Simulation summary

Calculations on scheelite-type SrMoO4 (space group I41/a, #88) (temperature: 300) with r²SCAN+U yield a κ_L along c at room temperature (r2SCAN+U, phonon BTE) of 3.33 W/(m K). Experimentally, it has a thermal conductivity of 4.2 W/(m K) (tetragonal, single crystal, along c, 300 K).
With r²SCAN+U, we obtain for pyrochlore Lu2Ge2O7 (space group Fd-3m, #227) (temperature: 300) a κ_L along c at room temperature (r2SCAN+U, phonon BTE) of 4.17 W/(m K).
With r²SCAN+U, we obtain for orthorhombic CeVO4F (space group Pnma, #62) (temperature: 300) a κ_L along c at room temperature (r2SCAN+U, phonon BTE) of 1.78 W/(m K).
Calculations on tetragonal LiAlTiO4 (space group P4322, #95) (temperature: 300) with r²SCAN+U+rVV10 yield a κ_L along c at room temperature (r2SCAN+U, phonon BTE) of 9.18 W/(m K).